Computed values

- Sr3Cu2Sn7 (space group P2/m), neutral Sr vacancy (next to 4 Cu and 10 Sn), 24-atom cell, from the pure elements: optB88-vdW (remark: doubtful: it includes the strain energy of another functional's geometry) ΔE_f 2.70 eV
- Ni3Cu7 (010) (space group C2/m), 3.5 Å thick film: DFT-LDA (remark: doubtful: it includes the strain energy of another functional's geometry) γ_surf 2.28 J/m²
- Y4AsP2Sb (space group Cmmm): BLYP (remark: doubtful: it includes the strain energy of another functional's geometry) ΔE_mix vs. Cmmm Y4As3Sb and Cmmm Y4P3Sb 16.80 meV/atom
- WSTe (space group R3m): r²SCAN+D3(BJ) electron effective mass m* 0.64 m₀